At the DFT (PBEsol) level, PbCd4Se5 (Imm2) (+5.4% shear strain between [100] and [010]) shows a min. optical phonon freq. at Γ (imag. as negative) of 16.53 cm-1. At the DFT (PBEsol) level, Al3PAsSb (Cm) (at 1 GPa) shows a min. optical phonon freq. at Γ (imag. as negative) of 70.88 cm-1, an orientation-averaged phonon thermal conductivity at room temperature of 27.69 W/m-K and an isotopically pure lattice thermal conductivity κ_pure at room temperature, averaged over x, y and z of 28.06 W/m-K. According to SG4, Ge₅SiW₃ (C2) (sheared by +5.4% between the [001] and [010] axes) has a min. optical phonon freq. at Γ (imag. as negative) of 111.3 cm-1. According to hybrid DFT (HSE06), GaIrRuV (F4̄3m) has a min. optical phonon freq. at Γ (imag. as negative) of 198.6 cm-1.